Calculated properties

4H-SiC (space group P63mc), vacancy of Si next to a vacancy of Si, on the quasi-cubic site of Si and the quasi-cubic site of Si, net spin 2 μB at charge 0 and 3 μB at charge -1
functional: DD-r2SCAN
remark: the same atoms are lower as another defect; the spin is unsure; may be a broken-symmetry spin state
(0/-) acceptor level above the valence band: 1.86 eV
(0/-) acceptor level below the conduction band: 1.64 eV

SiCl2F(a) → SiCl2(a) + F(a) on the Si-terminated (10-12) face of TaSi2
functional: harmonic transition-state theory on optB88-vdW//rev-vdW-DF2
remark: the same calculation in rev-vdW-DF2 missed its lab check on barriers; the saddle has no imaginary mode on a rigid slab; a lower minimum than the products' lies just after the saddle
common logarithm of the rate constant of the back reaction in s⁻¹ per site, at 300 °C and unit coverages: 12.0